GGA-PBEsol run on Al4NiTi (Amm2, orthorhombic) (remark: without LO-TO splitting) finished: top zone-centre optical mode = 380 cm-1
GGA-PBEsol run on CaCd2Zn2S5 (R3m) (remark: doubtful: the cell is unstable against strain in DFT) finished: elastic tensor component C11 = 70.47 GPa, elastic tensor component C12 = 58.52 GPa, elastic tensor component C13 = 42.10 GPa, elastic tensor component C33 = 111.9 GPa, elastic tensor component C44 = -65.01 GPa
PET-OMat-S (machine-learned potential) run on Mg2SeTe (I-42d), +1.5% biaxial strain in the (100) plane finished: elastic strain energy = 1.724 meV atom⁻¹, average in-plane stress (tensile positive) = 0.579 GPa
r²SCAN run on ordered Zr1.5Ti0.5NbN3 (C2/m, monoclinic) finished: mass per unit volume = 7.291 g/cm³, average nearest-neighbor distance ⟨d_NN⟩ = 2.196 Å, cell length a = 10.02 Å, cell parameter along the b axis = 4.469 Å, c-axis lattice parameter = 6.332 Å, angle β between the conventional lattice vectors a and c = 108.2 °
DD-PBE0 run on Cd3SbBrCl2 (Pm, monoclinic) finished: theoretical band gap = 1.7 eV
GGA-PBEsol run on Sc4NiMg3 (Im-3m, cubic) finished: v_t (polycrystal) = 3.282 km s⁻¹, Debye temperature derived from elastic moduli = 398.4 K
vdW-DF-C09 run on Ta2Nb2Ru (I4/mmm) finished: N(E) within ~0.4 eV of E_F = 0.642 states/eV per atom
revTPSS run on CuAgSrGe2 (I-4m2, tetragonal) finished: atomic volume = 19 Å^3/atom
PBEsol+DMFT run on RhMnSb (F-43m, cubic) finished: maximum long-time d-shell magnetic moment in the paramagnetic phase = 3.800 μ_B, max. d-shell μ_inst = 3.923 μ_B
PET-MAD-S 1.6 (machine-learned potential) run on Al3Nb4 (P6/mmm, hexagonal) finished: elastic tensor component C44 = 106.5 GPa, ν (Hill average) = 0.216, longitudinal wave velocity of the polycrystalline aggregate = 6.716 km s⁻¹, v_t (polycrystal) = 4.042 km s⁻¹, Debye temperature derived from elastic moduli = 520.4 K
r²SCAN run on GaAl2Zr6C3 (C2/m, monoclinic), -3% equibiaxial strain in (001) finished: distance from zirconium to the furthest atom in its first coordination sphere = 2.274 Å, ε_zz (z normal to the (001) plane) = 1.914 %
r²SCAN run on SnPt3Sr2 (R-3m, rhombohedral) finished: N(E) within ~0.2 eV of E_F = 0.470 states/eV per atom, ħω_p (directional average) = 5.130 eV, in-plane Drude plasma frequency = 4.121 eV, ħω_p,c = 6.708 eV, orientationally averaged ρλ figure of merit = 13.12 10⁻¹⁶ Ω m², basal-plane ρλ = 18.33 10⁻¹⁶ Ω m²
r²SCAN run on Sn2Ag2Sr3P4 (P-3m1, trigonal), lattice parameters set to Sr3Ag2Zn2P4 values (remark: without LO-TO splitting) finished: top zone-centre optical mode = 305 cm-1
PET-OMat-S+D3(BJ) (machine-learned potential) run on ordered Cs0.5K0.5Br (Fm-3m, cubic) finished: polycrystalline shear modulus in the Voigt-Reuss-Hill approximation = 6.35 GPa, E_VRH = 16.86 GPa, elastic tensor component C11 = 34.19 GPa, elastic tensor component C12 = 7.36 GPa, elastic tensor component C44 = 3.65 GPa, ν (Hill average) = 0.328
HSE run on Al7InN5As2P (Pm, monoclinic) finished: electron band mass = 0.27 m_0
HISS run on PuCs2Cl6 (P-3m1, trigonal) finished: theoretical band gap = 3.9 eV
optB88-vdW run on HfCa6Se5S3 (Fmm2, orthorhombic) finished: mixing enthalpy with respect to Fm-3m Ca6HfS8 and Fm-3m Ca6HfSe8 = 10.55 meV atom⁻¹
optB88-vdW run on CuCaGeSi2 (I4mm, tetragonal) finished: atomic volume = 18 Å^3/atom
DFT-LDA run on ZnPb2O2Br2 (C2/m, monoclinic), lattice parameters set to Pb2ZnO2I2 values (remark: without LO-TO splitting) finished: top zone-centre optical mode = 518 cm-1
DFT-LDA run on CuNi2Ta (I-4m2, tetragonal) finished: formation enthalpy = -0.2 eV per atom
PET-MAD-S 1.6 (machine-learned potential) run on SnCuNi2 (I4/mmm, tetragonal), biaxially strained by +2% in the (001) plane, cell otherwise fixed finished: lowest q = 0 optical phonon frequency ν_opt (minus sign if imaginary) = 129.1 cm-1
GGA-PBEsol run on Ga2InSb3 (C2221, orthorhombic) finished: polycrystalline shear modulus in the Voigt-Reuss-Hill approximation = 26.51 GPa, E_VRH = 67.17 GPa, ν (Hill average) = 0.267, empirical Vickers hardness estimate = 4.003 GPa, longitudinal wave velocity of the polycrystalline aggregate = 3.849 km s⁻¹, v_t (polycrystal) = 2.171 km s⁻¹
MACE-MPA-0 (machine-learned potential) run on Ni2ZrLaGe2 (P-3m1, trigonal) (remark: without LO-TO splitting) finished: top zone-centre optical mode = 217 cm-1
TM run on CuTaGe2 (P4/nmm, tetragonal) (remark: doubtful: the cell isn't fully relaxed) finished: atomic volume = 15 Å^3/atom